Computed values

Compound & Space group & Case & Theory & Minimum direct CB1–CB2 splitting near the CBM (HSE06, up to 5 eV) [eV] \\
\hline
HgCd2ZnS4 & Pmn21 & carriers: electrons & HSE06 hybrid DFT & 1.30 \\
pyrochlore Tl$_2$Ge$_2$O$_7$ & - & - & HSE06 hybrid DFT & 3.20 \\